Calculated properties

Compound, Space group, Functional, Result
C18H24MgN2O10, #2, r²SCAN+rVV10, Bader volume averaged over N sites 13.8 Å^3; Bader volume averaged over H sites 4.5 Å^3; Bader volume averaged over Mg sites 4.6 Å^3; Bader volume averaged over C sites 9.5 Å^3; Bader volume averaged over O sites 17.0 Å^3
filled skutterudite ThRu4P12, -, r2SCAN meta-GGA, Bader volume averaged over Th sites 19.9 Å^3; Bader volume averaged over Ru sites 14.8 Å^3; Bader volume averaged over P sites 15.3 Å^3
La5S8, I-4, r²SCAN+rVV10, Bader volume averaged over La sites 20.4 Å^3; Bader volume averaged over S sites 28.4 Å^3
lanthanum dicyanamide, #63, r2SCAN meta-GGA, Bader volume averaged over La sites 18.5 Å^3; Bader volume averaged over C sites 7.3 Å^3; Bader volume averaged over N sites 18.8 Å^3
MgTi3Zn4, Pmmm, r2SCAN meta-GGA, Bader volume averaged over Mg sites 5.8 Å^3; Bader volume averaged over Ti sites 12.4 Å^3; Bader volume averaged over Zn sites 20.5 Å^3
petedunnite (CaZnSi2O6), -, r2SCAN meta-GGA, Bader volume averaged over Ca sites 11.7 Å^3; Bader volume averaged over Zn sites 8.5 Å^3; Bader volume averaged over Si sites 2.8 Å^3; Bader volume averaged over O sites 14.2 Å^3
Hf2Al, P63/mmc, r2SCAN meta-GGA, Bader volume averaged over Hf sites 19.0 Å^3; Bader volume averaged over Al sites 21.2 Å^3
RbLiNpBr5, #15, r²SCAN+U, Bader volume averaged over Rb sites 31.0 Å^3; Bader volume averaged over Li sites 4.0 Å^3; Bader volume averaged over Np sites 22.2 Å^3; Bader volume averaged over Br sites 45.3 Å^3
Hf4FeRu3, #47, r2SCAN meta-GGA, Bader volume averaged over Hf sites 13.1 Å^3; Bader volume averaged over Fe sites 17.0 Å^3; Bader volume averaged over Ru sites 21.0 Å^3
TlNO3-III, Pnma, r2SCAN meta-GGA, Bader volume averaged over Tl sites 28.1 Å^3; Bader volume averaged over N sites 5.2 Å^3; Bader volume averaged over O sites 14.0 Å^3
Nd2ScSi2, #127, r2SCAN meta-GGA, Bader volume averaged over Nd sites 22.5 Å^3; Bader volume averaged over Sc sites 18.7 Å^3; Bader volume averaged over Si sites 28.6 Å^3
CsReCl4, Ama2, r²SCAN+rVV10, Bader volume averaged over Cs sites 37.2 Å^3; Bader volume averaged over Re sites 13.3 Å^3; Bader volume averaged over Cl sites 28.8 Å^3
NaSrB5O9, #14, r2SCAN meta-GGA, Bader volume averaged over Na sites 8.8 Å^3; Bader volume averaged over Sr sites 17.3 Å^3; Bader volume averaged over B sites 1.4 Å^3; Bader volume averaged over O sites 15.5 Å^3
Zr6Pd5Cu, #2, r2SCAN meta-GGA, Bader volume averaged over Zr sites 15.1 Å^3; Bader volume averaged over Pd sites 22.5 Å^3; Bader volume averaged over Cu sites 18.6 Å^3
rubidium tetrafluoroferrate(III), #123, r²SCAN+U, Bader volume averaged over Rb sites 27.7 Å^3; Bader volume averaged over Fe sites 7.1 Å^3; Bader volume averaged over F sites 15.6 Å^3
Zn11In3, #71, r2SCAN meta-GGA, Bader volume averaged over Zn sites 16.2 Å^3; Bader volume averaged over In sites 21.8 Å^3
CrH2C4PO4, #64, r²SCAN+rVV10, Bader volume averaged over Cr sites 8.2 Å^3; Bader volume averaged over H sites 10.1 Å^3; Bader volume averaged over C sites 9.5 Å^3; Bader volume averaged over P sites 14.9 Å^3; Bader volume averaged over O sites 18.6 Å^3
La2CuCdAs2O2, P-4m2, r2SCAN meta-GGA, Bader volume averaged over La sites 20.0 Å^3; Bader volume averaged over Cu sites 15.3 Å^3; Bader volume averaged over Cd sites 18.5 Å^3; Bader volume averaged over As sites 28.1 Å^3; Bader volume averaged over O sites 13.4 Å^3
Rb5TlS4, #59, r²SCAN+rVV10, Bader volume averaged over Rb sites 30.4 Å^3; Bader volume averaged over Tl sites 25.9 Å^3; Bader volume averaged over S sites 41.3 Å^3
ordered Ba0.8Sr0.2S, #71, r²SCAN+rVV10, Bader volume averaged over Ba sites 27.4 Å^3; Bader volume averaged over Sr sites 20.1 Å^3; Bader volume averaged over S sites 37.2 Å^3
Ba3Zn8Al3, Immm, r2SCAN meta-GGA, Bader volume averaged over Ba sites 28.1 Å^3; Bader volume averaged over Zn sites 22.2 Å^3; Bader volume averaged over Al sites 17.8 Å^3
Ta3Pt, #223, r2SCAN meta-GGA, Bader volume averaged over Ta sites 15.4 Å^3; Bader volume averaged over Pt sites 22.7 Å^3
YPuNBr3, #12, r²SCAN+rVV10, Bader volume averaged over Y sites 14.6 Å^3; Bader volume averaged over Pu sites 20.5 Å^3; Bader volume averaged over N sites 16.9 Å^3; Bader volume averaged over Br sites 34.6 Å^3
C7H7BN2O, #14, r²SCAN+rVV10, Bader volume averaged over C sites 10.8 Å^3; Bader volume averaged over H sites 5.3 Å^3; Bader volume averaged over B sites 2.3 Å^3; Bader volume averaged over O sites 18.5 Å^3; Bader volume averaged over N sites 14.3 Å^3